Computed values

r2SCAN+SOC gives CuMgSSe (R3m) an energy of formation of -0.80 eV per atom.

DFT-HSE06 gives SnIn2N (P6_3/mmc) (remark: doubtful: it includes the strain energy of another functional's geometry) an energy of formation of 0.36 eV per atom.